Calculated properties

[ωB97M-V/SMD//B3LYP-D4] the first intermediate in the aqueous oxidation of the Si-Sn bond of SiH3-SnH3 (a cluster model of SiGeSn) by HO2⁻, 3 further explicit waters, etchant at 1 mol/L, multistep oxidation; at this point: adduct: Si-Sn Wiberg bond order (bond to the leaving group) = 0.89, intrinsic atomic orbital charge on the central Si = 0.49 e, intrinsic atomic orbital charge on the leaving Sn = 0.40 e, Si-O Wiberg bond order (new bond) = 0.34